{"compound": "thermal ALD of Ir on Ir(211) from Ir(hfac)(CO)2, then H2", "system": "doses: 10 Pa for 2 s then 100 Pa for 10 s, with 5 s purges, hfac: hexafluoroacetylacetonate", "method": "a mean-field microkinetic model on r²SCAN+rVV10//rev-vdW-DF2 (worse than guessing on published processes)", "remark": "this model missed its lab check; every site acts as a step edge in the model; the precursor already loosens a ligand as it lands; the model has no sink for the precursor's carbon, so any that stays limits growth; near this end, the cycles swing, perhaps falsely, and their mean is taken", "lower bound of the atomic layer deposition temperature window, scanned over 50–400 °C [°C]": 175}
{"compound": "thermal ALD of Ru on Ru(10-15) from Ru(Me-amd)2(CO)2, then O3", "system": "doses: 10 Pa for 2 s then 100 Pa for 10 s, with 5 s purges, Me-amd: N,N'-dimethylacetamidinate", "method": "a mean-field microkinetic model on RPBE//rev-vdW-DF2 (worse than guessing on published processes)", "remark": "this model missed its lab check; every site acts as a step edge in the model; the precursor already loosens a ligand as it lands; the model has no sink for the precursor's carbon, so any that stays limits growth; saturation is unsure, as dense layers rebuild the surface", "lower bound of the atomic layer deposition temperature window, scanned over 50–400 °C [°C]": 200}